Task: estimate the transition-state theory on optB88-vdW//r2SCAN+rVV10 result for the reaction O-[C5H10F3Si]* + Hf(NMe2)4 → O-Hf(NMe2)3* + [C5H10F3Si]NMe2 (Hf(NMe2)4 = tetrakis(dimethylamido)hafnium) at a full inhibitor layer of (dimethylamino)dimethyl(3,3,3-trifluoropropyl)silane (bound by SiMe2(C2H4CF3)(NMe2) + H* → SiC5H10F3* + C2H7N; 1.7 per nm²), less one molecule per cell, on a-HfO2 with a surface OH coverage of 6.7 per nm² (lateral cell area 1.19 nm², under 10 Pa of gas) (remark: not checked against measurements; an unconfirmed saddle; one patch of a glass that a learned potential made; with estimated vibrations).
Answer: log10 k_fwd (k_fwd in s⁻¹, adsorbed reactant) at 250 °C -6.6

Q: What does transition-state theory on optB88-vdW//r2SCAN+rVV10 give for the reaction Ru(EtCp)2 → C14H17Ru* + H* (by C-H scission; Ru(EtCp)2 = bis(ethylcyclopentadienyl)ruthenium) at a full inhibitor layer of (dimethylamino)trimethylsilane (bound by SiMe3(NMe2) → SiC5H14N* + ½ H2; 2.2 per nm²), less one molecule per cell, on bare Ru(10-10) (0.92 nm² cell, gas at 10 Pa) (remark: not checked against measurements; its electronic state is in doubt; r2SCAN+rVV10's magnetism here may be an artefact; with estimated vibrations)?
A: The base-10 logarithm of the reverse rate coefficient in s⁻¹ at 250 °C is 4.1 and the log10 of the reaction probability at 250 °C is 0.0.

Task: estimate the transition-state theory on r2SCAN+rVV10 result for WF6 adsorbed on a full inhibitor layer of bis(dimethylamino)dimethylsilane (bound by SiMe2(NMe2)2 → SiC4H12N* + C2H6N*; 1.3 per nm²) on bare (110) face of tungsten (surface cell area 1.48 nm²) (remark: not checked against measurements; the inhibitors move aside, over an unknown barrier; with estimated vibrations).
Answer: Arrhenius desorption activation energy of the intact molecule at 400 °C 1.17 eV, log10(A_des / s⁻¹) for molecular desorption at 400 °C 17.7, log10 k_des (k_des in s⁻¹) for desorption of the intact molecule at 250 °C 6.4, log10 k_des (k_des in s⁻¹) for desorption of the intact molecule at 400 °C 9.0 and log10 k_des (k_des in s⁻¹) for desorption of the intact molecule at 550 °C 10.5

Task: estimate the rev-vdW-DF2//r2SCAN+rVV10 result for the reaction O-H* + Ru(EtCp)2 → O-Ru(EtCp)* + EtCpH (Ru(EtCp)2 = bis(ethylcyclopentadienyl)ruthenium) at a full inhibitor layer of (3-aminopropyl)triethoxysilane (bound by APTES + H* → SiC7H18NO2* + C2H6O; 0.7 per nm²) on methylated amorphous SiO2 with 2.8 × 10¹⁴ Si-CH3/cm² and 1.4 × 10¹⁴ OH/cm² (SiOCH model) (surface cell area 1.45 nm²) (remark: not checked against measurements; one patch of a glass that a learned potential made; the slab may have a lower form).
Answer: transition-state energy referenced to the reactants at infinite separation 1.97 eV, E_TS − E_IS, with the adsorbed state as initial state (IS) 2.73 eV, inhibitor-induced shift in transition-state energy (inhibited minus uninhibited surface, each at its best site) 0.77 eV, energy change of reaction from isolated reactants to adsorbed products 1.20 eV and ΔE_r for non-interacting reactants going to non-interacting products 2.62 eV

Q: What does transition-state theory on optB88-vdW//r2SCAN+rVV10 give for the reaction Hf(MeCp)2Me2 → Hf(MeCp)2Me* + Me* (Hf(MeCp)2Me2 = dimethylbis(methylcyclopentadienyl)hafnium) on bare (111) face of copper (lateral cell area 1.48 nm², under 10 Pa of gas) (remark: r2SCAN+rVV10 missed its lab check on sticking probabilities; the product can fall back, so it assumes a further step that takes 1 s)?
A: The log10 of the net turnover frequency in s⁻¹ at 150 °C, neglecting competing reactions is -5.8, the log10 of the net turnover frequency in s⁻¹ at 250 °C, neglecting competing reactions is -7.4, the log10 of the net turnover frequency in s⁻¹ at 350 °C, neglecting competing reactions is -8.4 and the log10 of the net turnover frequency in s⁻¹ at 450 °C, neglecting competing reactions is -9.2.

Task: estimate the r2SCAN+rVV10 result for MoCl5 adsorbed on TiN(111), with a full layer of F in the places of the next N (0.93 nm² cell).
Answer: supercell dipole moment change due to adsorption, positive when the positive end points to the vacuum -0.89 e Å, work function change ΔΦ on adsorption 1.72 eV, adsorption-energy ZPE correction 0.01 eV and ΔS_ads^harm at 250 °C, 1 bar -173 J/(mol K)